wet chemical oxidation of the Si-Ge bond in SiGe (cluster model Si(GeH$_{3}$)$_{3}$-GeH$_{3}$) by aqueous H$_{2}$SO$_{5}$, concerted oxidation pathway, 3 extra explicit waters, 1 mol L⁻¹ pre-associated etchant; B3LYP-D4/C-PCM (remark: this method missed its lab check; ωB97M-V's barriers for Ge and SiGe are far above those from measured etch rates); free energy difference at 25 °C between the two points that fix the ωB97M-V barrier (upper minus lower) 112.4 kJ mol⁻¹
Ti-O bond breaking by HF(aq) in TiO$_{2}$ modeled as a Ti(OH)$_{3}$-OTi(OH)$_{3}$ cluster, no additional explicit waters, 1 M etchant, path with the incoming group binding the metal first; B3LYP-D4/C-PCM (remark: this method missed its lab check; the metal has fewer neighbors than in many solids, so may react far more easily than its film; the metal may hold too few waters; ωB97M-V's barriers on metals are below measured ones; forms with a further bridge, which can be much lower, were left out); free energy difference at 25 °C between the two points that fix the ωB97M-V barrier (upper minus lower) 60.3 kJ mol⁻¹
hydrolysis of the Si-H bond of SiH$_{2}$(GeH$_{3}$)-H (a cluster model of SiGe) by water assisted by NH$_{3}$ in aqueous solution, 3 extra explicit H2O, [etchant] = 1 M, associative pathway; B3LYP-D4/C-PCM (remark: this method missed its lab check); free energy difference at 25 °C between the two points that fix the ωB97M-V barrier (upper minus lower) 104.9 kJ mol⁻¹
wet-etch step in which aqueous HF$_{2}$⁻ breaks the Si-O bond of the SiO$_{2}$ cluster model SiF$_{3}$-OSiH$_{3}$, 2 extra explicit H2O, [etchant] = 1 M, associative pathway; B3LYP-D4/C-PCM (remark: this method missed its lab check; rough, as its top isn't a saddle); free energy difference at 25 °C between the two points that fix the ωB97M-V barrier (upper minus lower) 28.1 kJ mol⁻¹